Relaxed structures from a DFT study of the reaction O-AlEt2* + H2O → O-AlEt(OH)* + C2H6 (co-reactant's ligand exchange; following O-H* + AlEt3 → O-AlEt2* + C2H6; the grafted Al is bonded to two O of the surface) on hydroxylated monoclinic ZrO2(-111), with 4.5 bridging OH per nm²

They can include metastable forms, forms that only their symmetry keeps from distorting, and reference structures, such as a clean host or a free molecule. Many lattices were held, and may come from another functional. Learned potentials proposed many of the starting structures, and made any amorphous part.

A slab (1 Al, 4 C, 21 H, 78 O and 36 Zr atoms), relaxed in r2SCAN+rVV10 with the first 45 atoms held:
140
Lattice="11.9703 0 0 -4.9808 11.1149 0 0 0 27.5" pbc="T T F"
H 0.136 2.003 6.001
H 6.455 5.707 6.001
H 0.808 9.414 6
H 7.439 2.71 6.131
H 1.79 6.416 6.131
H -3.862 10.115 6.135
O -0.314 2.757 6.399
O 6.005 6.461 6.4
O 0.357 10.167 6.4
O 7.946 3.331 6.665
O 2.297 7.037 6.664
O -3.355 10.739 6.665
O 10.665 0.424 7.316
O 5.014 4.129 7.315
O -0.636 7.834 7.316
O 4.15 0.677 7.63
O 8.146 0.699 7.563
Zr 9.684 2.355 7.648
O -1.501 4.382 7.631
O 2.496 4.404 7.561
Zr 4.033 6.059 7.648
O -3.154 8.109 7.562
O 4.819 8.087 7.63
Zr -1.617 9.764 7.648
Zr 3.741 2.632 8.046
Zr -1.91 6.337 8.046
Zr 4.411 10.042 8.046
Zr 6.226 0.108 8.101
Zr 0.575 3.813 8.1
Zr 6.894 7.518 8.101
O 1.75 2.014 8.175
O 8.07 5.719 8.178
O 2.42 9.424 8.178
Zr 0.501 0.4 8.405
Zr 6.821 4.106 8.405
Zr 1.17 7.811 8.405
O 5.89 2.14 8.743
O 0.24 5.845 8.743
O 6.559 9.55 8.743
O -0.659 2.231 9.026
O 5.661 5.936 9.027
O 0.01 9.641 9.027
O 8.57 3.07 9.241
O 2.919 6.775 9.241
O -2.731 10.48 9.24
O 3.789 2.99 10
O -1.846 6.726 9.99
O 4.459 10.428 9.978
O 6.673 0.201 10.312
O 1.04 3.885 10.332
O 7.348 7.585 10.304
O 0.249 0.326 10.541
O 6.565 4.022 10.547
O 0.913 7.72 10.546
Zr 5.554 2.031 10.849
Zr 6.231 9.439 10.836
Zr -0.086 5.734 10.853
O -1.399 4.173 11.02
O 4.92 7.874 11.043
O 4.245 0.459 11.069
Zr -0.28 2.333 11.177
Zr 6.042 6.04 11.172
Zr 0.4 9.742 11.152
Zr 8.619 3.568 11.26
Zr 2.973 7.249 11.257
Zr -2.689 10.942 11.294
O 9.733 1.748 11.405
O 4.081 5.419 11.401
O -1.54 9.137 11.451
Zr 8.425 0.176 11.57
Zr 2.773 3.851 11.607
Zr -2.875 7.576 11.583
O 1.784 1.835 11.938
O 8.108 5.594 11.896
O 2.46 9.282 11.864
O -4.006 9.395 12.04
O 7.298 2.005 12.115
O 1.655 5.691 12.121
O -1.098 6.596 12.449
O 5.224 10.379 12.401
O 4.559 2.901 12.461
O -0.226 2.804 13.203
O 6.072 6.44 13.198
O 0.482 10.246 13.184
O 8.98 3.667 13.399
O 3.344 7.357 13.395
O -2.377 10.998 13.55
O 8.097 0.048 13.673
O 2.437 3.736 13.711
O -3.146 7.49 13.698
Zr 7.824 5.503 14.04
Zr 2.224 9.169 14.013
Zr 1.504 1.759 14.076
Zr 7.808 2.107 14.328
Zr 2.103 5.775 14.337
O 0.935 7.581 14.251
Zr 4.594 3.275 14.402
O 6.601 3.89 14.362
Zr -1.041 6.955 14.396
Zr -3.684 9.423 14.439
Zr 5.215 10.663 14.353
O 0.241 0.163 14.51
O 6.323 8.834 14.494
Zr -0.528 11.037 14.741
O 5.864 1.498 14.843
O 9.822 1.527 14.79
Zr -1.35 3.567 14.792
O 0.159 5.195 14.787
O 4.177 5.211 14.811
Zr 4.947 7.246 14.788
O -1.368 9.008 15.003
O 3.337 1.734 15.112
O -2.328 5.48 15.104
O 3.954 9.195 15.165
O 1.156 9.968 15.726
O 0.353 2.615 15.784
O 6.755 6.413 15.755
O 2.979 6.844 16.024
O 8.709 3.155 16.05
H 7.272 7.105 16.204
H 0.104 1.868 16.343
H 2.52 7.591 16.428
O -3.552 9.147 16.377
H 1.671 10.477 16.36
H 8.27 3.911 16.458
Al -1.84 9.085 16.761
H 4.488 0.511 17.038
H -0.535 6.817 17.008
H 2.077 1.068 17.352
C -1.172 10.87 17.47
H 9.04 6.178 17.59
C -1.16 7.454 17.666
C 2.642 0.523 18.112
C -2.222 6.566 18.329
H -0.526 10.448 18.259
H -0.43 7.78 18.423
H -3.043 10.964 18.611
H -1.788 5.703 18.847
H 2.98 1.257 18.852
H -2.806 7.126 19.066

A slab (1 Al, 2 C, 17 H, 79 O and 36 Zr atoms), relaxed in r2SCAN+rVV10 with the first 45 atoms held:
135
Lattice="11.9703 0 0 -4.9808 11.1149 0 0 0 27.5" pbc="T T F"
H 0.136 2.003 6.001
H 6.455 5.707 6.001
H 0.808 9.414 6
H 7.439 2.71 6.131
H 1.79 6.416 6.131
H -3.862 10.115 6.135
O -0.314 2.757 6.399
O 6.005 6.461 6.4
O 0.357 10.167 6.4
O 7.946 3.331 6.665
O 2.297 7.037 6.664
O -3.355 10.739 6.665
O 10.665 0.424 7.316
O 5.014 4.129 7.315
O -0.636 7.834 7.316
O 4.15 0.677 7.63
O 8.146 0.699 7.563
Zr 9.684 2.355 7.648
O -1.501 4.382 7.631
O 2.496 4.404 7.561
Zr 4.033 6.059 7.648
O -3.154 8.109 7.562
O 4.819 8.087 7.63
Zr -1.617 9.764 7.648
Zr 3.741 2.632 8.046
Zr -1.91 6.337 8.046
Zr 4.411 10.042 8.046
Zr 6.226 0.108 8.101
Zr 0.575 3.813 8.1
Zr 6.894 7.518 8.101
O 1.75 2.014 8.175
O 8.07 5.719 8.178
O 2.42 9.424 8.178
Zr 0.501 0.4 8.405
Zr 6.821 4.106 8.405
Zr 1.17 7.811 8.405
O 5.89 2.14 8.743
O 0.24 5.845 8.743
O 6.559 9.55 8.743
O -0.659 2.231 9.026
O 5.661 5.936 9.027
O 0.01 9.641 9.027
O 8.57 3.07 9.241
O 2.919 6.775 9.241
O -2.731 10.48 9.24
O 3.788 2.983 9.999
O -1.849 6.723 9.99
O 4.461 10.429 9.976
O 6.67 0.2 10.314
O 1.04 3.881 10.332
O 7.348 7.586 10.306
O 0.25 0.325 10.539
O 6.565 4.023 10.546
O 0.912 7.721 10.546
Zr 5.555 2.031 10.847
Zr 6.232 9.438 10.836
Zr -0.089 5.736 10.854
O -1.398 4.172 11.022
O 4.921 7.872 11.042
O 4.251 0.456 11.093
Zr -0.279 2.329 11.177
Zr 6.041 6.04 11.171
Zr 0.401 9.74 11.167
Zr 8.621 3.568 11.258
Zr 2.971 7.251 11.255
Zr -2.686 10.933 11.291
O 9.734 1.747 11.405
O 4.08 5.418 11.395
O -1.545 9.135 11.439
Zr 8.424 0.174 11.566
Zr 2.773 3.853 11.6
Zr -2.876 7.576 11.586
O 1.791 1.821 11.944
O 8.109 5.593 11.897
O 2.462 9.284 11.863
O -4.005 9.4 12.043
O 7.3 2.007 12.113
O 1.655 5.692 12.115
O -1.099 6.606 12.447
O 5.215 10.371 12.395
O 4.56 2.909 12.451
O -0.222 2.804 13.199
O 6.073 6.437 13.198
O 0.454 10.168 13.214
O 8.984 3.666 13.399
O 3.342 7.355 13.392
O -2.351 10.974 13.595
O 8.091 0.047 13.667
O 2.435 3.739 13.696
O -3.147 7.495 13.702
Zr 7.824 5.501 14.038
Zr 2.215 9.163 14.015
Zr 1.508 1.758 14.073
Zr 7.81 2.104 14.322
Zr 2.104 5.771 14.333
O 0.94 7.56 14.258
Zr 5.21 10.659 14.345
Zr 4.594 3.285 14.389
O 6.606 3.889 14.363
Zr -1.037 6.947 14.403
O 0.234 0.166 14.453
O 6.325 8.83 14.487
Zr -3.688 9.425 14.451
O 5.852 1.5 14.812
O 9.822 1.522 14.785
Zr -1.346 3.562 14.785
O 0.158 5.172 14.774
O 4.175 5.213 14.803
Zr 4.944 7.248 14.783
Zr -0.52 11.059 14.787
O 3.328 1.778 15.126
O -2.334 5.478 15.115
O -1.404 8.898 15.179
O 3.956 9.19 15.163
O 1.171 9.971 15.718
O 0.344 2.59 15.788
O 6.743 6.399 15.757
O 8.706 3.145 16.048
O 2.995 6.841 16.024
H 7.25 7.07 16.241
H 0.06 1.822 16.299
H 8.261 3.903 16.447
H 2.552 7.596 16.43
O -3.65 9.322 16.416
H 1.626 10.396 16.45
Al -1.976 9.214 16.876
O -1.239 10.87 16.87
H 0.357 7.294 17.034
H 3.259 0.549 17.119
H -1.033 6.193 17.108
C -0.43 6.901 17.692
C -1.297 8.026 18.274
H 0.081 6.298 18.452
H -2.111 7.593 18.868
H -0.7 8.617 18.98

A slab (1 Al, 2 C, 17 H, 79 O and 36 Zr atoms), relaxed in r2SCAN+rVV10 with the first 45 atoms held:
135
Lattice="11.9703 0 0 -4.9808 11.1149 0 0 0 27.5" pbc="T T F"
H 0.136 2.003 6.001
H 6.455 5.707 6.001
H 0.808 9.414 6
H 7.439 2.71 6.131
H 1.79 6.416 6.131
H -3.862 10.115 6.135
O -0.314 2.757 6.399
O 6.005 6.461 6.4
O 0.357 10.167 6.4
O 7.946 3.331 6.665
O 2.297 7.037 6.664
O -3.355 10.739 6.665
O 10.665 0.424 7.316
O 5.014 4.129 7.315
O -0.636 7.834 7.316
O 4.15 0.677 7.63
O 8.146 0.699 7.563
Zr 9.684 2.355 7.648
O -1.501 4.382 7.631
O 2.496 4.404 7.561
Zr 4.033 6.059 7.648
O -3.154 8.109 7.562
O 4.819 8.087 7.63
Zr -1.617 9.764 7.648
Zr 3.741 2.632 8.046
Zr -1.91 6.337 8.046
Zr 4.411 10.042 8.046
Zr 6.226 0.108 8.101
Zr 0.575 3.813 8.1
Zr 6.894 7.518 8.101
O 1.75 2.014 8.175
O 8.07 5.719 8.178
O 2.42 9.424 8.178
Zr 0.501 0.4 8.405
Zr 6.821 4.106 8.405
Zr 1.17 7.811 8.405
O 5.89 2.14 8.743
O 0.24 5.845 8.743
O 6.559 9.55 8.743
O -0.659 2.231 9.026
O 5.661 5.936 9.027
O 0.01 9.641 9.027
O 8.57 3.07 9.241
O 2.919 6.775 9.241
O -2.731 10.48 9.24
O 3.787 2.982 9.999
O -1.849 6.723 9.99
O 4.461 10.429 9.976
O 6.67 0.2 10.314
O 1.039 3.881 10.332
O 7.348 7.586 10.306
O 0.25 0.324 10.54
O 6.565 4.022 10.546
O 0.912 7.721 10.546
Zr 5.555 2.031 10.847
Zr 6.232 9.439 10.836
Zr -0.09 5.736 10.855
O -1.399 4.172 11.022
O 4.921 7.873 11.042
O 4.25 0.456 11.093
Zr -0.28 2.328 11.177
Zr 6.041 6.04 11.171
Zr 0.401 9.74 11.167
Zr 8.62 3.568 11.258
Zr 2.971 7.251 11.256
Zr -2.686 10.934 11.292
O 9.734 1.747 11.405
O 4.08 5.419 11.395
O -1.545 9.135 11.439
Zr 8.424 0.174 11.566
Zr 2.772 3.853 11.6
Zr -2.876 7.576 11.586
O 1.791 1.821 11.944
O 8.109 5.592 11.897
O 2.462 9.284 11.863
O -4.005 9.399 12.044
O 7.299 2.007 12.113
O 1.655 5.693 12.115
O -1.1 6.605 12.448
O 5.216 10.372 12.395
O 4.56 2.91 12.45
O -0.223 2.802 13.2
O 6.072 6.435 13.198
O 0.454 10.17 13.214
O 8.983 3.666 13.399
O 3.342 7.355 13.392
O -2.353 10.974 13.594
O 8.091 0.046 13.668
O 2.434 3.74 13.695
O -3.148 7.494 13.701
Zr 7.823 5.501 14.038
Zr 2.215 9.163 14.015
Zr 1.507 1.758 14.073
Zr 7.81 2.103 14.323
Zr 2.103 5.771 14.332
O 0.939 7.561 14.256
Zr 5.211 10.658 14.345
Zr 4.593 3.285 14.388
O 6.606 3.889 14.364
Zr -1.038 6.946 14.404
O 0.235 0.165 14.46
O 6.324 8.83 14.485
Zr -3.688 9.422 14.452
O 5.851 1.5 14.812
O 9.823 1.522 14.784
Zr -1.347 3.561 14.785
O 0.157 5.173 14.773
O 4.174 5.213 14.803
Zr 4.943 7.248 14.784
Zr -0.521 11.059 14.785
O 3.328 1.779 15.124
O -2.334 5.477 15.116
O -1.406 8.901 15.176
O 3.957 9.191 15.164
O 1.169 9.97 15.72
O 0.345 2.592 15.788
O 6.743 6.401 15.757
O 8.704 3.143 16.048
O 2.993 6.841 16.023
H 7.25 7.076 16.237
H 0.064 1.826 16.305
H 8.256 3.9 16.445
H 2.55 7.595 16.431
O -3.651 9.304 16.418
H 1.632 10.405 16.442
H 0.327 7.292 16.946
Al -1.975 9.214 16.876
O -1.25 10.875 16.866
H 3.247 0.555 17.11
H -1.047 6.182 17.132
C -0.415 6.908 17.66
C -1.256 8.041 18.265
H 0.151 6.331 18.4
H -2.041 7.618 18.903
H -0.628 8.645 18.934

A slab (1 Al, 2 C, 17 H, 79 O and 36 Zr atoms), relaxed in r2SCAN+rVV10 with the first 45 atoms held:
135
Lattice="11.9703 0 0 -4.9808 11.1149 0 0 0 27.5" pbc="T T F"
H 0.136 2.003 6.001
H 6.455 5.707 6.001
H 0.808 9.414 6
H 7.439 2.71 6.131
H 1.79 6.416 6.131
H -3.862 10.115 6.135
O -0.314 2.757 6.399
O 6.005 6.461 6.4
O 0.357 10.167 6.4
O 7.946 3.331 6.665
O 2.297 7.037 6.664
O -3.355 10.739 6.665
O 10.665 0.424 7.316
O 5.014 4.129 7.315
O -0.636 7.834 7.316
O 4.15 0.677 7.63
O 8.146 0.699 7.563
Zr 9.684 2.355 7.648
O -1.501 4.382 7.631
O 2.496 4.404 7.561
Zr 4.033 6.059 7.648
O -3.154 8.109 7.562
O 4.819 8.087 7.63
Zr -1.617 9.764 7.648
Zr 3.741 2.632 8.046
Zr -1.91 6.337 8.046
Zr 4.411 10.042 8.046
Zr 6.226 0.108 8.101
Zr 0.575 3.813 8.1
Zr 6.894 7.518 8.101
O 1.75 2.014 8.175
O 8.07 5.719 8.178
O 2.42 9.424 8.178
Zr 0.501 0.4 8.405
Zr 6.821 4.106 8.405
Zr 1.17 7.811 8.405
O 5.89 2.14 8.743
O 0.24 5.845 8.743
O 6.559 9.55 8.743
O -0.659 2.231 9.026
O 5.661 5.936 9.027
O 0.01 9.641 9.027
O 8.57 3.07 9.241
O 2.919 6.775 9.241
O -2.731 10.48 9.24
O 3.788 2.983 10
O -1.848 6.724 9.988
O 4.46 10.431 9.976
O 6.67 0.201 10.315
O 1.041 3.88 10.331
O 7.347 7.586 10.304
O 0.25 0.326 10.54
O 6.564 4.022 10.546
O 0.911 7.72 10.546
Zr 5.555 2.032 10.848
Zr -0.085 5.733 10.85
Zr 6.23 9.44 10.836
O -1.398 4.172 11.019
O 4.921 7.873 11.043
O 4.249 0.456 11.09
Zr -0.28 2.33 11.18
Zr 6.04 6.039 11.173
Zr 0.4 9.741 11.167
Zr 8.621 3.57 11.258
Zr 2.971 7.25 11.256
Zr -2.686 10.935 11.292
O 9.734 1.749 11.409
O 4.079 5.418 11.397
O -1.545 9.134 11.443
Zr 8.423 0.175 11.567
Zr 2.773 3.851 11.603
Zr -2.88 7.575 11.58
O 1.789 1.823 11.946
O 8.107 5.592 11.895
O 2.462 9.284 11.862
O -4.006 9.4 12.042
O 7.3 2.009 12.114
O 1.654 5.689 12.116
O -1.104 6.596 12.438
O 5.216 10.373 12.395
O 4.559 2.907 12.455
O -0.222 2.811 13.204
O 6.073 6.435 13.199
O 0.457 10.179 13.211
O 8.984 3.672 13.401
O 3.345 7.354 13.392
O -2.355 10.979 13.592
O 8.093 0.049 13.667
O 2.436 3.737 13.702
O -3.152 7.492 13.693
Zr 7.825 5.504 14.04
Zr 2.216 9.164 14.014
Zr 1.508 1.759 14.078
O 0.939 7.561 14.245
Zr 7.808 2.106 14.323
Zr 2.105 5.771 14.335
Zr 5.208 10.661 14.346
Zr 4.593 3.282 14.394
O 6.605 3.89 14.365
Zr -1.038 6.946 14.383
Zr -3.692 9.425 14.441
O 0.232 0.167 14.458
O 6.321 8.831 14.482
O 5.851 1.501 14.816
O 9.82 1.526 14.788
Zr -1.349 3.566 14.794
O 0.16 5.184 14.796
O 4.176 5.213 14.806
Zr 4.942 7.248 14.784
Zr -0.521 11.055 14.788
O 3.329 1.769 15.136
O -2.329 5.488 15.124
O -1.396 8.9 15.137
O 3.956 9.191 15.163
O 1.177 9.976 15.71
O 0.345 2.595 15.79
O 6.745 6.403 15.757
O 8.708 3.152 16.049
O 2.986 6.84 16.022
H 7.255 7.076 16.236
H 0.069 1.831 16.313
H 8.266 3.911 16.448
H 2.522 7.578 16.437
O -3.638 9.299 16.403
H 1.633 10.396 16.444
Al -1.96 9.154 16.841
O -1.214 10.808 16.886
H 0.334 6.95 17.077
H 3.282 0.47 17.182
C 0.116 7.43 18.04
H -1.995 6.949 18.078
H 0.783 8.296 18.112
C -1.359 7.842 18.159
H 0.423 6.715 18.812
H -1.549 8.227 19.17

A slab (1 Al, 2 C, 17 H, 79 O and 36 Zr atoms), relaxed in r2SCAN+rVV10 with the first 45 atoms held:
135
Lattice="11.9703 0 0 -4.9808 11.1149 0 0 0 27.5" pbc="T T F"
H 0.136 2.003 6.001
H 6.455 5.707 6.001
H 0.808 9.414 6
H 7.439 2.71 6.131
H 1.79 6.416 6.131
H -3.862 10.115 6.135
O -0.314 2.757 6.399
O 6.005 6.461 6.4
O 0.357 10.167 6.4
O 7.946 3.331 6.665
O 2.297 7.037 6.664
O -3.355 10.739 6.665
O 10.665 0.424 7.316
O 5.014 4.129 7.315
O -0.636 7.834 7.316
O 4.15 0.677 7.63
O 8.146 0.699 7.563
Zr 9.684 2.355 7.648
O -1.501 4.382 7.631
O 2.496 4.404 7.561
Zr 4.033 6.059 7.648
O -3.154 8.109 7.562
O 4.819 8.087 7.63
Zr -1.617 9.764 7.648
Zr 3.741 2.632 8.046
Zr -1.91 6.337 8.046
Zr 4.411 10.042 8.046
Zr 6.226 0.108 8.101
Zr 0.575 3.813 8.1
Zr 6.894 7.518 8.101
O 1.75 2.014 8.175
O 8.07 5.719 8.178
O 2.42 9.424 8.178
Zr 0.501 0.4 8.405
Zr 6.821 4.106 8.405
Zr 1.17 7.811 8.405
O 5.89 2.14 8.743
O 0.24 5.845 8.743
O 6.559 9.55 8.743
O -0.659 2.231 9.026
O 5.661 5.936 9.027
O 0.01 9.641 9.027
O 8.57 3.07 9.241
O 2.919 6.775 9.241
O -2.731 10.48 9.24
O 3.79 3 10.001
O -1.846 6.731 9.995
O 4.46 10.421 9.979
O 6.675 0.199 10.303
O 1.036 3.891 10.339
O 7.355 7.588 10.311
O 0.249 0.321 10.543
O 0.915 7.72 10.544
O 6.566 4.025 10.55
Zr 5.55 2.03 10.847
Zr 6.239 9.434 10.84
Zr -0.104 5.744 10.88
O -1.405 4.171 11.026
O 4.92 7.877 11.047
O 4.242 0.463 11.051
Zr 0.406 9.735 11.123
Zr -0.281 2.335 11.168
Zr 6.049 6.046 11.171
Zr 8.614 3.566 11.26
Zr 2.975 7.245 11.258
Zr -2.691 10.946 11.292
O 9.728 1.747 11.396
O 4.083 5.419 11.406
O -1.533 9.145 11.451
Zr 8.426 0.174 11.567
Zr 2.769 3.853 11.609
Zr -2.845 7.569 11.611
O 1.779 1.848 11.93
O 8.11 5.599 11.907
O 2.46 9.279 11.869
O 7.29 1.997 12.11
O 1.657 5.694 12.13
O -4.003 9.386 12.065
O 5.231 10.396 12.4
O 4.548 2.885 12.474
O -1.094 6.597 12.48
O 0.491 10.274 13.14
O -0.229 2.787 13.201
O 6.066 6.445 13.193
O 8.964 3.644 13.388
O 3.327 7.363 13.402
O -2.396 11.024 13.501
O 8.091 0.044 13.675
O 2.433 3.735 13.724
O -3.103 7.498 13.738
Zr 7.814 5.503 14.042
Zr 2.222 9.172 14.018
Zr 1.5 1.762 14.075
Zr 7.797 2.104 14.32
Zr 2.091 5.785 14.34
O 0.906 7.614 14.272
Zr 4.585 3.28 14.413
O 6.591 3.899 14.361
O 6.311 8.836 14.445
Zr -3.695 9.422 14.44
Zr 5.214 10.66 14.355
Zr -1.047 6.954 14.514
O 0.254 0.156 14.581
Zr -0.523 11.057 14.638
O 5.86 1.52 14.844
O 9.82 1.523 14.782
Zr -1.364 3.543 14.775
O 0.149 5.202 14.782
O 4.171 5.219 14.81
Zr 4.949 7.245 14.786
O 3.331 1.712 15.134
O -2.347 5.414 15.089
O -1.44 9.209 15.123
O 3.951 9.198 15.169
O 6.76 6.446 15.742
O 1.116 10.033 15.715
O 0.356 2.629 15.782
O 2.961 6.845 16.023
O 8.681 3.122 16.052
H 7.286 7.185 16.125
O -3.669 8.845 16.346
H 1.652 10.605 16.274
H 0.141 1.888 16.362
H 8.223 3.88 16.438
H 2.493 7.577 16.443
O -1.195 7.277 16.766
Al -1.989 8.879 16.826
H -1.479 6.499 17.25
H 2.301 0.785 17.449
H -0.521 10.657 17.958
C -1.499 10.206 18.184
C 2.425 0.194 18.364
H -3.535 10.884 18.603
H -1.333 9.697 19.145
H 2.684 0.901 19.16
